Simulation summary

According to r2SCAN meta-GGA, the (010) surface of Ta2Ti3C5 (Immm) (6.5 Å film) has an electron work function of 3.7 eV. According to HSE06 hybrid DFT, Ni substituting for Rh in a sheet of RhSbS3 (1 in 8) has an electron work function of 5.6 eV. According to DFT (PBEsol), the (100) surface of V2Pd5 (C2/c) (12.1 Å film) has an electron work function of 4.5 eV. At the DFT (PBEsol) level, a thin film exposing the (101) face of HgTi (about 14 Å thick) (remark: doubtful) shows an electron work function of 4.5 eV. At the v2-sregTM level, a (0001) film of Zr3In (about 10 Å thick, with Pb for the outermost In) shows an electron work function of 4.2 eV. According to HSE06 hybrid DFT, the (10-10) surface of CaMgAl (P-62m) (6.8 Å film) has an electron work function of 2.9 eV. According to r2SCAN meta-GGA, a thin film exposing the (001) face of SnPd2Ca (about 11 Å thick (on the ordered crystal's own axes)) has an electron work function of 2.9 eV. According to r2SCAN meta-GGA, the (0 0 1) surface of NbYSi (I4/mmm) (15.5 Å film) has an electron work function of 2.6 eV.